r²SCAN+U gives Cs2Li2CoO4 in P-1 a net magnetic moment μ of 0.00 μB per atom.
r2SCAN meta-GGA gives SnV$_{3}$Ta$_{2}$ in P6$_{3}$/mmc, No. 194 a net magnetic moment μ of 0.00 μB per atom.